First-principles data

cleavage of the Si–O bond by aqueous H₂PO₄⁻ in the Si(OH)₃-OSiH₃ cluster model of SiO₂, 3 added explicit waters, c(etchant) = 1 mol/L, along the associative path by ωB97M-V/C-PCM//B3LYP-D4 (remark: this method missed its lab check; in ωB97M-V/SMD it lies below a neighboring minimum, so is no barrier from that side) → ΔG(TS3, Si–O cleavage) vs. separated reactants at 25 °C 55.1 kJ/mol
SiF-NH + F⁻ reaction (aq, Si–N cleavage, corner site of the Si₄(NH)₆ cage model of silicon nitride, other corners bearing H), 3 added explicit waters, c(etchant) = 1 mol/L, along the associative path by r²SCAN-D4/SMD//B3LYP-D4 (remark: this method missed its lab check; in ωB97M-V/SMD it lies below a neighboring minimum, so is no barrier from that side) → ΔG(TS3, Si–N cleavage) vs. separated reactants at 25 °C 29.6 kJ/mol
the aqueous cleavage of the Si-O bond of Si(OSiH3)(OH)2-OSiH3 (a cluster model of SiO2) by HF, 6 further explicit waters, etchant at 1 mol/L, associative path by ωB97M-V/SMD//B3LYP-D4 (remark: this method missed its lab check; in ωB97M-V/SMD it lies below a neighboring minimum, so is no barrier from that side) → ΔG(TS3, Si–O cleavage) vs. separated reactants at 25 °C 38.0 kJ/mol
Ta–O bond cleavage in TaO(OH)₂-OTaO(OH)₂ (a cluster model of Ta₂O₅) by H₂SO₄ in aqueous solution, microsolvated by 3 additional H2O, c(preassociated etchant) = 1 mol/L, entering ligand first adds to the metal center by LC-ωPBE-D3(BJ)/SMD//B3LYP-D4 (remark: this method missed its lab check; in ωB97M-V/SMD it lies below a neighboring minimum, so is no barrier from that side; includes the metal's uptake of water; the metal may hold too few waters; forms with a further bridge, which can be much lower, were left out) → relative Gibbs energy of the third transition state (hydrogen transfer, 25 °C, separated reactants = 0) -92.6 kJ/mol